Na$_{2}$Dy$_{2}$B$_{2}$TeO$_{10}$ in P2$_{1}$/c, no. 14; DFT (r2SCAN); electron band mass: 0.71 m₀
alpha-gallium(III) phosphate in P3$_{1}$21, no. 152; DFT (r2SCAN); electron band mass: 0.51 m₀